Simulation summary

Q: What does DFT (r2SCAN) give for substitutional Al on an In site with added H near the amorphous Al2O3/amorphous In3GaZn2O8 interface (0.1 Å into the amorphous Al2O3 from interface 1) (remark: one site in one model; one charge is only metastable; includes a wider rearrangement of the stack; the same calculation in HSE06 missed its lab check)?
A: The (+1/-1) charge transition level above the a-In3GaZn2O8 VBM is 2.49 eV.

Task: estimate the TASK result for near-interface Al_In in an a-HfO2/a-In3GaZn2O8 stack (3.3 Å into the amorphous In3GaZn2O8 from interface 1) (remark: one site in one model; one charge is only metastable; the glass itself may hold the carrier; the same calculation in HSE06 missed its lab check).
Answer: (+1/0) charge transition level above the a-In3GaZn2O8 VBM -0.83 eV